Simulation summary

[HSE06] SrNi₂V₂O₈ (R3̄): largest absolute integrated magnetization in any Ni atomic sphere = 1.70 μB
[r2SCAN+U] BaMo₂O₂(P₂O₇)₂ (P2₁/c): O 2p orbital occupancy per atom = 5.0, barycentre of the filled part of the O 2p band referenced to the valence band edge E_v = -3.66 eV
[r2SCAN+U+rVV10] KCu₂OsBr₈ (P1̄): formation energy = -0.59 eV atom⁻¹
[r2SCAN] CaBi₂InO₆ (R3): magnetisation μ_0M = 0.079 T
[HSE06] Cs2EuH4 (I4/mmm): computed bandgap = 2.06 eV
[r2SCAN] TiFeIrAl (F4̄3m): volume = 13.1 A^3/atom
[r2SCAN+U] monoclinic bismuth chromite: energy separation to the next valence band of the same spin = 0.00 eV
[HSE06] Mg₂HgF₆ (P3̄1m): computed bandgap = 5.01 eV